Calculated properties

BaNaSeF (P4/nmm, No. 129)
functional: DFT-r2SCAN
volume per atom: 24 Å3/atom